Simulation summary

crystal & method & remark & hopping rate per path in the easiest direction at 25 °C [s⁻¹] & hopping rate per path in the easiest direction at 100 °C [s⁻¹] & hopping rate per path in the easiest direction at 250 °C [s⁻¹] & hopping rate per path in the easiest direction at 400 °C [s⁻¹] \\
\hline
Mn_1 on Zn(0001) & transition-state theory on r2SCAN+rVV10 & this method missed its lab check on barriers; functionals disagree on its spin; only a scale, as the barrier is under 3 kT & 9.2e+11 & 1e+12 & 1.2e+12 & 1.2e+12 \\
lone Pt atom adsorbed on Au(111) with both in-plane lattice constants expanded by 3% & transition-state theory on PBEsol with r2SCAN+rVV10's prefactor & not checked against measurements & 3.7e+08 & 2.2e+09 & 1.6e+10 & 5e+10 \\
a single Pd adatom on bare α-quartz SiO2(0001), closed by siloxane bridges & transition-state theory on HSE06//r2SCAN+rVV10 with r2SCAN+rVV10's prefactor & the same calculation in r2SCAN+rVV10 missed its lab check on barriers; only a scale, as the barrier is under 3 kT & 2.8e+11 & 3.7e+11 & 5e+11 & 6e+11 \\
lone Ta atom adsorbed on Co(0001) with both in-plane lattice constants expanded by 1.5% & transition-state theory on RPBE & not checked against measurements & 2.5e+07 & 2.5e+08 & 3.3e+09 & 1.4e+10 \\
isolated Co adatom on Cu(111) whose top layer contains Ru at a fraction of 1/4 & transition-state theory on PBEsol & not checked against measurements; the added element's arrangement is assumed & 42 & 6200 & 1.8e+06 & 4.2e+07 \\
single Ge adatom on clean TaC(100) & transition-state theory on rev-vdW-DF2 with r2SCAN+rVV10's prefactor & the same calculation in r2SCAN+rVV10 missed its lab check on barriers & 1600 & 99000 & 1.1e+07 & 1.5e+08 \\
single Co atom adsorbed on monolayer 1T-PtS$_{2}$ & transition-state theory on rev-vdW-DF2 with r2SCAN+rVV10's prefactor & the same calculation in r2SCAN+rVV10 missed its lab check on barriers & 3.6e+08 & 2.4e+09 & 2.1e+10 & 7.1e+10 \\
single Sb adatom on clean InAs(110) & transition-state theory on PBEsol with r2SCAN+rVV10's prefactor & the same calculation in r2SCAN+rVV10 missed its lab check on barriers; the prefactor is assumed, and may be tenfold off & 1.8e+08 & 1.2e+09 & 1.1e+10 & 3.9e+10 \\